DFT results

Na2Se2 in P-62m
functional: r²SCAN+rVV10
volume: 25 Å³/atom

α-Cd3TeO6
functional: DFT-r2SCAN
nearest neighbours (Te–O): 1.92 Å
nearest neighbours (Cd–O): 2.21 Å

ScHf3Pt4 in Pm
functional: DFT-r2SCAN
reflectance (450 nm): 46 %
reflectance (550 nm): 49 %
reflectance (633 nm): 46 %
reflectance (650 nm): 45 %

Zr4CuGe in I422
functional: DFT-r2SCAN
reflectance (450 nm): 50 %
reflectance (550 nm): 51 %
reflectance (633 nm): 54 %
reflectance (650 nm): 55 %